Tl2HfF6 in Fm-3m by DFT-r2SCAN → atomic volume 18.6 Å3/atom
CuMg2I2Br3 in P2_1/m, no. 11 by DFT-r2SCAN → net spin moment 0.00 μB/atom